Calculated properties

β-Si3N4, Sb replacing Si (SbSi), substituted fraction x = 1/12 / WC (remark: doubtful) / net μ_spin per cell 0.333 Bohr magnetons / maximum atom-resolved spin moment 0.063 Bohr magnetons